First-principles data

Ti4NbWAl6 (C2/m) / HSE06 / formation energy: -0.37 eV per atom
Ba3Hf2ZrO9 (Cmmm) / PBEsol (remark: without LO-TO splitting) / highest zone-center phonon: 762 cm⁻¹